Calculated properties

1. Pt₂InSb (space group P-6m2, No. 187): HSE06 bandgap calculated with spin–orbit coupling (SOC) 0.00 eV
2. YW3B4 (space group Pmm2): r2SCAN Drude plasma energy ħΩ_p 3.11 eV, √⟨v_F²⟩ 3.66 ×10⁵ m/s, ρλ 20.7 ×10⁻¹⁶ Ω m², smallest principal plasma frequency 2.58 eV, maximum plasma frequency 3.56 eV, ρλ product along the best axis 15.7 ×10⁻¹⁶ Ω m²
3. Y6GeSi2Te3 (space group C2/m): r²SCAN+rVV10 unscreened Drude plasma energy 1.87 eV, lowest unscreened intraband plasma energy over electric-field directions 1.70 eV, ħω of the lowest plasmon 15.26 eV, opaque-surface solar absorptance α_sol 61 %, visible light transmittance of a 10 nm film 41 %, width of the photon-energy range with hyperbolic dispersion 0.00 eV
4. Hg2Sn3S8 (space group C2/m): r²SCAN+rVV10 mean Bader effective charge Q_B of Hg 0.57 e, mean Bader effective charge Q_B of Sn 1.69 e, mean Bader effective charge Q_B of S -0.78 e